With r²SCAN, we obtain for a Ga atom (neighbours O at 1.82, 1.87, 1.88 and 1.89 Å; nearest metal Zn at 3.10 Å; 2.37 Å from the defect) at interstitial H (charge +1; as a hydroxyl; nearest metals Ga at 2.4 Å, Zn at 2.5 Å, Ga at 2.7 Å, Ga at 3.4 Å and Zn at 3.5 Å) in a-InGaZnO4 at a low density of 5.24 g/cm³ (remark: not checked against measurements; a learned potential made the glass; without the cell's charged background, about 0.2 eV higher per unit of positive charge; with the core hole its sign may differ) a Ga 1s binding energy shift in the initial-state approximation, relative to the Ga mean in the pristine film of 0.20 eV and a Ga 1s BE shift (initial state only, same atom, defective minus pristine) of 0.24 eV.